First-principles data

| Compound | Symmetry | System | Method | Remark | Hole mass (harmonic mean over directions) [m_e] |
|---|---|---|---|---|---|
| Ta3SbO10 | Pm | +1.6% uniaxial strain along [100] | TPSS | doubtful | 5.165 |
| Ti2ZrGeO8 | P2 | -1.5% [010] uniaxial strain | GLLB-SC | doubtful | 4.318 |